Computed values

The neutral Cl self-interstitial in rhombohedral K3YCl6 (R-3, No. 148) (calculated in a cell of 30 atoms) was studied in r²SCAN+rVV10, where its net magnetic moment of the simulation cell (spin only) equals 1 μ_B and its largest atomic spin magnetic moment equals 0.429 μ_B.
A (10-10)-oriented slab of Ag5Al (~9 Å slab cut parallel to {11-20} of the hexagonal parent structure, with Li occupying the outermost Ag sites) was studied in HSE06, where its calculated band-gap energy equals 0.00 eV.